PBEsol ΔSCF on HSE06 geometries run on nitrided SiO2 on 4H-SiC(11-20), Si atom (bonded to 1 N at 1.75 Å and 3 C at 1.85 to 1.96 Å; 3.0 Å from the defect's centre; 2.2 Å into the 4H-SiC from the interface) at interstitial H (charge +1; 4.8 Å into the 4H-SiC from the interface) in a stack (remark: atoms' shifts narrowly missed their lab check; one small model of the interface; the frozen core made Si's shifts 12% too large in test molecules) finished: Si 2p core-level shift (CLS) referenced to the average binding energy inside the 4H-SiC with the defect absent = 1.38 eV, initial-state component of the Si 2p binding-energy shift, referenced to the average peak position inside pristine 4H-SiC = 1.23 eV, screening contribution to the Si 2p binding-energy shift, referenced to the average peak position inside the 4H-SiC without the defect = 0.15 eV
PBEsol ΔSCF on HSE06 geometries run on SiO2 on Si(001) under 1.5% biaxial compression, Si atom (bonded to 3 O at 1.61 to 1.64 Å and 1 Si at 2.39 Å; 1.2 Å from the defect's centre; 3.3 Å into the amorphous SiO2 from the interface) at an O vacancy (charge 0; 2.7 Å into the amorphous SiO2 from the interface) in a stack (remark: atoms' shifts narrowly missed their lab check; one small model of the interface; the frozen core made Si's shifts 12% too large in test molecules) finished: Si 2p core-level shift relative to the same atom in the defect-free structure = -0.66 eV, Si 2p core-level shift in the initial-state approximation, with respect to the same atom in the absence of the defect = -0.12 eV, screening part of the defect-induced Si 2p core-level shift (same atom, with vs. without the defect) = -0.54 eV